HSE06 on r2SCAN geometries run on In-Ga-Zn oxide (amorphous, 1:3:6 metal atomic ratio), O atom (bonded to 1 Ga and 2 Zn; 3.41 Å from the defect) at interstitial H (charge -1; as H on metal; nearest metals Zn at 1.6 Å, Zn at 1.6 Å, In at 2.7 Å, Zn at 3.1 Å and Zn at 3.2 Å) (remark: such values missed their lab check; a learned potential made the glass; usually not the lowest form at this charge; includes a lasting rearrangement of the glass) finished: ¹⁷O quadrupole coupling C_Q (eQV_zz/h) = 6.26 MHz